First-principles data

diamond cubic Si in Fd3̄m, cubic, complex of carbon in an interstitial position and zinc on a lattice site (Cᵢ–Zn_Si), charge -1, spin 1/2, about C2v symmetry, nucleus: Si with 4 Si at 2.33 to 2.36 Å, 3.19 Å from the atom with the most spin, mean of 4 alike / DD-PBE0 on HSE06 geometries (remark: a lower, rearranged state exists) / spin-up minus spin-down electron count in the atom's Voronoi cell 0.030 electrons
4H-SiC in P63mc, B on Si's site next to a vacancy of C, 4H polytype, charge 0, spin 1/2, on the hexagonal site of C and the quasi-cubic site of Si, about Cs symmetry, nucleus: Si with 3 C at 1.88 to 1.93 Å, 3.11 Å from the atom with the most spin, mean of 2 alike / PBEsol on HSE06 geometries / spin-up minus spin-down electron count in the atom's Voronoi cell 0.091 electrons
m-HfO₂, substitutional iron on the hafnium site (Fe_Hf), charge +1, spin 5/2, about C1 symmetry, nucleus: Fe with 6 O at 1.80 to 2.21 Å, part of the defect and with the most spin / HSE / spin-up minus spin-down electron count in the atom's Voronoi cell 3.704 electrons / PAW-sphere s spin population of the atom 0.023 electrons / integrated p spin density inside the atomic PAW sphere 0.026 electrons / d-projected spin magnetization within the atom's PAW sphere 3.619 electrons